Q: What does Meep, on r2SCAN+U with the gap of HSE06 give for Cu3GdBa2O6 (space group P4/mmm)?
A: The WGP ER (λ = 365 nm) is 2.3 dB and the wire grid polarizer transmission (365 nm) is 92 %.

Q: What does HSE06, with a whole hole give for YAlO3 (space group Pnma) (element: O, hole: whole)?
A: The first inflection point of the O K-edge (HSE06) is 533.5 eV, the O K-edge first-peak energy (HSE06) is 535.87 eV, the HSE06 σ_abs at the first O K-edge XAS peak is 1.018 Mb and the HSE06 O K-edge XANES main peak position is 541.7 eV.

Task: estimate the r2SCAN+rVV10 with independent particles and HSE06's gap result for Ga2Se5 (space group I4/m) (gap: HSE06, wavelength: 589, thickness: 500).
Answer: polarization-dependent absorption edge shift 0.19 eV, absorption coefficient at 589 nm 0.00 per μm, photovoltaic efficiency limit for an absorber thickness of 500 nm 14.5 % and independent-particle electronic dielectric constant 10.02

Q: What does r2SCAN give for Zr2PbSi3 (space group Pmmn)?
A: The bulk modulus B is 106 GPa.